Task: estimate the r2SCAN ΔSCF on r2SCAN+rVV10 geometries result for a C atom (bonded to 3 H and Si; one of 3 alike) of intact adsorbed SiMe3(NMe2) on bare amorphous Al2O3 (coverage 0.90 per nm²) (remark: not checked against measurements; one small patch, and a learned potential made the glass; at best metastable, as a reacted form is lower).
Answer: core-level C 1s binding-energy shift (relative to C bonded to 3 H and Si in gaseous SiMe3(NMe2)) 0.59 eV, initial-state part of the C 1s shift (relative to C bonded to 3 H and Si in gaseous SiMe3(NMe2)) 1.33 eV and final-state (screening) part of the C 1s shift (relative to C bonded to 3 H and Si in gaseous SiMe3(NMe2)) -0.74 eV

Q: What does PBEsol ΔSCF on r2SCAN+rVV10 geometries give for a C atom (bonded to 3 H and C; one of 6 alike) of intact adsorbed Mo(NtBu)2(NMe2)2 on non-crystalline SiO2 carrying 4.1 fluorine atoms per nm² of surface (coverage 0.69 per nm²) (remark: not checked against measurements; one small patch, and a learned potential made the glass; the surface is metastable, as it has a lower form)?
A: The core-level C 1s binding-energy shift (relative to C bonded to 3 H and C in gaseous Mo(NtBu)2(NMe2)2) is 0.72 eV.

Task: estimate the r2SCAN ΔSCF on r2SCAN+rVV10 geometries result for a C atom (bonded to 3 H and N; C-N 1.48 Å; one of 7 alike) of intact adsorbed Hf(NMe2)4 on amorphous Si3N4 with NH2 and NH surface densities of 4.3 and 4.3 nm⁻², respectively (coverage 0.86 per nm²) (remark: not checked against measurements; one small patch, and a learned potential made the glass; the surface is metastable, as it has a lower form; a bond of the surface opens).
Answer: core-level C 1s binding-energy shift (relative to C bonded to 3 H and N in gaseous Hf(NMe2)4, a mean over 8 such atoms) -1.05 eV, initial-state part of the C 1s shift (relative to C bonded to 3 H and N in gaseous Hf(NMe2)4, a mean over 8 such atoms) 0.14 eV and final-state (screening) part of the C 1s shift (relative to C bonded to 3 H and N in gaseous Hf(NMe2)4, a mean over 8 such atoms) -1.19 eV

Task: estimate the r2SCAN ΔSCF on r2SCAN+rVV10 geometries result for a C atom (in C9H17N2Zr; bonded to H, 2 C and Zr; one of 5 alike) of the adsorbed product of the step ZrCp(NMe2)3 → Zr(C5H5)(NMe2)2* + NMe2* on bare monoclinic HfO2(-111) (coverage 0.76 per nm²) (remark: not checked against measurements; the product may have lower forms).
Answer: core-level C 1s binding-energy shift (relative to C bonded to H, 2 C and Zr in gaseous ZrCp(NMe2)3) 0.36 eV, initial-state part of the C 1s shift (relative to C bonded to H, 2 C and Zr in gaseous ZrCp(NMe2)3) 1.28 eV and final-state (screening) part of the C 1s shift (relative to C bonded to H, 2 C and Zr in gaseous ZrCp(NMe2)3) -0.92 eV

Q: What does r2SCAN ΔSCF on r2SCAN+rVV10 geometries give for a C atom (in CO; bonded to O, and to 3 Mo of the surface) of the adsorbed product of the step CCTBA → CO* + C11H10Co2O5* (CCTBA dissociates at its Co-C bond) on bare Mo(110) (coverage 0.89 per nm²) (remark: not checked against measurements; the product may have lower forms)?
A: The core-level C 1s binding-energy shift (relative to C bonded to O and Co in gaseous CCTBA, a mean over 6 such atoms, after adding the adsorbate-free surface's work function) is -4.09 eV, the initial-state part of the C 1s shift (relative to C bonded to O and Co in gaseous CCTBA, a mean over 6 such atoms, after adding the adsorbate-free surface's work function) is -0.68 eV and the final-state (screening) part of the C 1s shift (relative to C bonded to O and Co in gaseous CCTBA, a mean over 6 such atoms, after adding the adsorbate-free surface's work function) is -3.41 eV.

Q: What does r2SCAN ΔSCF on r2SCAN+rVV10 geometries give for a C atom (in C14H17Ru; bonded to H, 2 C and Ru; one of 5 alike) of the adsorbed product of the step Ru(EtCp)2 → C14H17Ru* + H* (Ru(EtCp)2 dissociates at a C-H bond of an ethyl's CH3) on uncovered (0001) face of ruthenium (coverage 0.99 per nm²) (remark: not checked against measurements; the product may have lower forms; the hole is probably overscreened in this small cell; a charge-transfer final state, so the main line may lie higher)?
A: The core-level C 1s binding-energy shift (relative to C bonded to H, 2 C and Ru in gaseous Ru(EtCp)2, the lower in binding energy of 2 such, after adding the adsorbate-free surface's work function) is 0.67 eV, the initial-state part of the C 1s shift (relative to C bonded to H, 2 C and Ru in gaseous Ru(EtCp)2, the lower in binding energy of 2 such, after adding the adsorbate-free surface's work function) is 2.24 eV and the final-state (screening) part of the C 1s shift (relative to C bonded to H, 2 C and Ru in gaseous Ru(EtCp)2, the lower in binding energy of 2 such, after adding the adsorbate-free surface's work function) is -1.57 eV.

Task: estimate the r2SCAN ΔSCF on HSE06 geometries result for an added C atom (bonded to 4 C at 1.65 to 1.67 Å; 6.8 Å into the 4H-SiC from the interface) at C on Si's site (charge 0; 6.8 Å into the 4H-SiC from the interface) in a stack of nitrided SiO2/4H-SiC(11-20) (remark: atoms' shifts narrowly missed their lab check; one small model of the interface).
Answer: core-level C 1s binding-energy shift (relative to the mean line inside the 4H-SiC without the defect) 3.36 eV